DFT results

Al2GaAgCa (No. 107)
functional: DFT-r2SCAN
density of states within about 0.2 eV of the Fermi level: 0.319 states/eV per atom
Drude plasma energy (mean over directions): 5.285 eV
Drude plasma energy (in the basal plane): 5.375 eV
Drude plasma energy (along c): 5.099 eV
resistivity times mean free path, ρλ (mean over directions): 15.04 10⁻¹⁶ Ω m²
resistivity times mean free path, ρλ (in the basal plane): 15.20 10⁻¹⁶ Ω m²